RbLu5Te8 (space group C2/m) was studied in r²SCAN+rVV10, where its computed SOC-corrected minimum direct gap equals 1.02 eV.

Within r²SCAN+rVV10, monoclinic SrAcGaS4 (space group P21/m) is found to have a computed SOC-corrected minimum direct gap of 2.43 eV.

Within r²SCAN, TlInF4 (space group C2/c) is found to have a computed SOC-corrected minimum direct gap of 3.31 eV.

Within r²SCAN+rVV10, monoclinic KNa3Th2Te6 (space group C2/m) is found to have a computed SOC-corrected minimum direct gap of 1.35 eV.

Zn2SnS4 (space group P-42m) was studied in r²SCAN, where its computed SOC-corrected minimum direct gap equals 1.63 eV.

Within r²SCAN+rVV10, triclinic Ba4Ge2Te5Se3 (space group P1) is found to have a computed SOC-corrected minimum direct gap of 0.90 eV.

Within r²SCAN+rVV10, monoclinic CaSn3Se4 (space group Pm) is found to have a computed SOC-corrected minimum direct gap of 0.52 eV.

Within r²SCAN+rVV10, SbTeCl (space group P3m1) is found to have a computed SOC-corrected minimum direct gap of 0.98 eV.

monoclinic C10H18P2Pb (space group C2/c) was studied in r²SCAN+rVV10, where its computed SOC-corrected minimum direct gap equals 1.98 eV.

Within r²SCAN+rVV10, monoclinic Na2Sr3ThS6 (space group C2/m) is found to have a computed SOC-corrected minimum direct gap of 3.16 eV.

Within r²SCAN+rVV10, orthorhombic RbNa2Hg2Br7 (space group Imm2) is found to have a computed SOC-corrected minimum direct gap of 1.64 eV.

orthorhombic Rb2Bi(IO3)5 (space group Aem2) was studied in r²SCAN, where its computed SOC-corrected minimum direct gap equals 3.12 eV.

Within r²SCAN, LaTaRh2Sb2 (space group Pmn21) is found to have a computed SOC-corrected minimum direct gap of 0.79 eV.

trigonal TlAgTeCl6 (space group P312) was studied in r²SCAN+rVV10, where its computed SOC-corrected minimum direct gap equals 2.14 eV.

Within r²SCAN, Li2HgZrF8 (space group I-4) is found to have a computed SOC-corrected minimum direct gap of 4.64 eV.

monoclinic SrLaAuS3 (space group P21/m) was studied in r²SCAN+rVV10, where its computed SOC-corrected minimum direct gap equals 0.46 eV.

Within r²SCAN+rVV10, BaLa2PtTe5 (space group P4/mbm) is found to have a computed SOC-corrected minimum direct gap of 0.46 eV.

trigonal KHgAlF6 (space group P-31c) was studied in r²SCAN, where its computed SOC-corrected minimum direct gap equals 3.68 eV.

Within r²SCAN, Ta2CoIrSn2 (space group Pm) is found to have a computed SOC-corrected minimum direct gap of 1.13 eV.

Within r²SCAN, orthorhombic Tl2TiO3 (space group Pnma) is found to have a computed SOC-corrected minimum direct gap of 2.28 eV.

Within r²SCAN+rVV10, C6H7ClIN (space group Pca21) is found to have a computed SOC-corrected minimum direct gap of 3.76 eV.

Within r²SCAN+rVV10, monoclinic TlAcGeS4 (space group P21/m) is found to have a computed SOC-corrected minimum direct gap of 2.39 eV.

rhombohedral Rb3K3HgF8 (space group R-3m) was studied in r²SCAN, where its computed SOC-corrected minimum direct gap equals 3.80 eV.

Within r²SCAN, hexagonal AuScO2 (space group P63/mmc) is found to have a computed SOC-corrected minimum direct gap of 2.12 eV.